Simulation summary

formula	symmetry	case	theory	remark	result
TaNbAsP	Imm2, #44	-3.6% biaxial (010) strain at constant perpendicular cell length	PBEsol	-	mean distance to the nearest neighbour 2.477 Å; shortest distance from P to its first shell of neighbours 2.445 Å; longest distance from P to its first shell of neighbours 2.491 Å
Zr₂SnPtTe₈	-	two-dimensional (2D) nanosheet	PBE	-	mean distance to the nearest neighbour 2.808 Å; height between the outermost atoms 3.599 Å; lattice constant a 7.971 Å; lattice constant b 14.12 Å; mean distance from the Te site to its 3 nearest neighbours 2.890 Å
Sc₄Al₃N₇	Immm, #71	+2.4% biaxial (001) strain at constant perpendicular cell length	PBEsol	-	mean distance to the nearest neighbour 2.141 Å; shortest distance from Al to its first shell of neighbours 2.062 Å; longest distance from Al to its first shell of neighbours 2.237 Å
szomolnokite (H₂FeSO₅)	C2/c, #15	strained +0.75% in shear between [100] and [010]	r²SCAN	not the ground state	mean distance to the nearest neighbour 1.375 Å; shortest distance from O to its first shell of neighbours 0.986 Å; longest distance from O to its first shell of neighbours 1.765 Å
ordered W₀.₇₅Mo₀.₂₅C	Imm2, #44	+1.5% strain along [100], no Poisson relaxation	PBEsol	-	mean distance to the nearest neighbour 2.190 Å; shortest distance from C to its first shell of neighbours 2.185 Å; longest distance from C to its first shell of neighbours 2.202 Å
RuCoNiSi₆	Imm2, #44	strained +3% in shear between [100] and [001]	LDA	-	mean distance to the nearest neighbour 2.307 Å; shortest distance from Ni to its first shell of neighbours 2.314 Å; longest distance from Ni to its first shell of neighbours 2.336 Å
GaAlAsSb	R3m, #160	strained +1.5% in shear between [11̄00] and [112̄0]	PBEsol	-	mean distance to the nearest neighbour 2.505 Å; shortest distance from As to its first shell of neighbours 2.459 Å; longest distance from As to its first shell of neighbours 2.526 Å
Y₂In₃AlN₆	Cm, #8	in the unit cell of Y₂Sc₃AlN₆	r²SCAN	-	mean distance to the nearest neighbour 2.218 Å; mean distance from the In site to its 6 nearest neighbours 2.337 Å